First-principles data

Task: estimate the vdW-DF3-opt1 result for LiZnPO4(100) surface [I-4] (11.8 Å slab) (remark: doubtful: it includes the strain energy of another functional's geometry).
Answer: surface energy 0.8 J/m^2

Task: estimate the hybrid DFT (HSE06) result for PdNiCuIn2(11-20) surface [P3m1] (4.3 Å slab).
Answer: calculated bandgap 0.0 eV

Task: estimate the DFT-PBEsol result for ordered Y2Si0.5Ge0.5S [I-4m2].
Answer: average DOS within approximately ±0.2 eV of the Fermi level 0.234 states/eV per atom, Voigt–Reuss–Hill shear modulus 52.50 GPa, Hill Young's modulus EH 129.9 GPa, elastic stiffness constant C11 202.9 GPa, elastic stiffness constant C12 23.95 GPa and elastic stiffness constant C13 22.05 GPa

Q: What does DFT (r2SCAN) give for La2CoAg(010) surface [P21/m] (8.9 Å slab)?
A: The average nearest-neighbour interatomic distance is 2.541 Å, the slab thickness between the outermost nuclei is 7.193 Å and the shortest interatomic distance d_min is 2.127 Å.

Q: What does hybrid DFT (HSE06) give for Ba2CrO3F(100) surface [P4/nmm] (9.8 Å slab)?
A: The calculated bandgap is 2.2 eV.

Q: What does DFT (r2SCAN) give for CrTaC2 [P4/mmm]?
A: The average DOS within approximately ±0.2 eV of the Fermi level is 0.238 states/eV per atom, the avg. Fermi velocity vF is 5.526 10⁵ m/s, the spin polarization P close to the Fermi level is 28.51 % and the highest spin moment of any atom is 2.390 μB.

Task: estimate the DFT (r2SCAN) result for a neutral zirconium vacancy (14-fold site) in Zr4PtCu [P4/mmm] (24-atom supercell).
Answer: average nearest-neighbor outward relaxation at the defect site 0.013 Å and maximum host-atom displacement Δr_max 0.261 Å

Q: What does SevenNet-l3i5 (machine-learned potential) give for UPO4Cl [Cmcm]?
A: The lowest ω_opt(Γ) (< 0 if imaginary) is 44.61 cm-1.

Q: What does DD-RSH-CAM give for a nitrogen substitutional on oxygen (next to 2 Nb) in K3Nb2BiO9 [P-3m1] (on 1 of 18 sublattice sites)?
A: The calculated width of the largest electronic gap close to EF is 1.247 eV, the calculated occupied-unoccupied gap is 0.000 eV, the cell spin magnetic moment is 1 μB and the highest spin moment of any atom is 0.728 μB.

Task: estimate the HISS result for the (010) surface of PbSnSTe [Cm] (10.7 Å film).
Answer: ionization potential 4.8 eV

Task: estimate the hybrid DFT (HSE06) result for a niobium substitutional on titanium (next to 1 S and 5 Se) in a sheet of ordered Hf0.6Ti0.4S0.8Se1.2 (on 1 of 4 sublattice sites) (remark: doubtful).
Answer: vacuum work function 5.3 eV

Task: estimate the BEEF-vdW result for Hf2TiOs [P4/mmm].
Answer: volume per atom 19 Å³ per atom

Q: What does optB86b-vdW give for Cu2In2Sb [C2/m]?
A: The average DOS within approximately ±0.2 eV of the Fermi level is 0.348 states/eV per atom.

Q: What does r2SCANh give for alpha-KLuW2O8?
A: The calculated width of the largest electronic gap close to EF is 4.822 eV and the calculated occupied-unoccupied gap is 4.822 eV.

Q: What does DFT (LDA) give for a silicon substitutional on gallium (next to 4 Bi and 4 Ga) in Ga3Bi [P4mm] (on 1 of 24 sublattice sites)?
A: The average DOS within approximately ±0.4 eV of the Fermi level is 0.440 states/eV per atom.

Q: What does HSE12 give for a (100) film of SrMnSi (about 10 Å thick (on the ordered crystal's own axes))?
A: The average DOS within approximately ±0.2 eV of the Fermi level is 0.246 states/eV per atom, the spin polarization P close to the Fermi level is 19.78 % and the highest spin moment of any atom is 3.705 μB.

Q: What does DFT-PBEsol give for a neutral niobium vacancy (site 1 of 2) in Sr4Nb3O10 [I4/mmm] (34-atom supercell)?
A: The average DOS within approximately ±0.4 eV of the Fermi level is 0.044 states/eV per atom.

Task: estimate the SOGGA result for Sc3Ru4Si [P4/mmm].
Answer: average DOS within approximately ±0.4 eV of the Fermi level 0.777 states/eV per atom

Q: What does mBEEF give for L12 TiPt3 [Pm-3m]?
A: The average DOS within approximately ±0.4 eV of the Fermi level is 0.619 states/eV per atom.

Q: What does r2SCAN+SOC give for La3Au4Sn2(010) surface [C2/m] (4.7 Å slab)?
A: The vacuum work function is 4.1 eV.

Task: estimate the WC result for Ag2HgGeSSe3(010) surface [Cm] (12.4 Å slab) (remark: doubtful: it includes the strain energy of another functional's geometry).
Answer: surface energy 0.4 J/m^2

Task: estimate the BLYP result for ordered Cs0.5Rb0.5NaSe0.5S0.5 [Imm2] (remark: doubtful: it includes the strain energy of another functional's geometry).
Answer: ΔE_mix vs. P4mm CsRbNa2S2 and P4mm CsRbNa2Se2 2.617 meV per atom

Task: estimate the hybrid DFT (HSE06) result for a neutral chromium-on-tantalum antisite defect (site 2 of 3) in Ta3Nb2CrC6 [P3m1] (48-atom supercell).
Answer: average DOS within approximately ±0.4 eV of the Fermi level 0.235 states/eV per atom, spin polarization P close to the Fermi level -5.61 %, cell spin magnetic moment 12.84 μB and highest spin moment of any atom 2.598 μB

Q: What does r2SCAN-L give for a lead substitutional on silver (next to 8 Ag, 3 Mg and 1 Y) in MgYAg6 [C2/m] (16.7% Pb doping)?
A: The average DOS within approximately ±0.4 eV of the Fermi level is 0.358 states/eV per atom.